Calculated properties

Task: estimate the DFT (r2SCAN) result for O-site-doped InGaZnO4 (R3m, Br/(Br + O) = 1.56 at.%, N_Br = 7.7×10²⁰ cm⁻³) (crystal with Ga and Zn in separate layers, periodic array of neutral dopants, site beside 1 Ga and 3 Zn, at the undoped r2SCAN lattice, site symmetry 3m) (remark: not checked against measurements).
Answer: average Br nearest-neighbor distance 2.475 angstrom, smallest first-neighbour distance around bromine 2.440 angstrom, longest Br nearest-neighbor bond length 2.581 angstrom, Br off-center displacement 0.33 angstrom and ⟨dNN⟩ of the replaced atom in the pure host 1.988 angstrom